DFT results

formula; space group; system; theory; average nearest-neighbor distance around Pd (CN = 14) [Å]; average nearest-neighbor distance around Cu (CN = 14) [Å]
Hf2CuPd; P21/m; 2 + 2 superlattice; r2SCAN; 2.993; 2.953